Simulation summary

Formula & Symmetry & Theory & Volume [Å³/atom] \\
\hline
TlIn2NpI6 & R3 & r²SCAN+rVV10 & 46 \\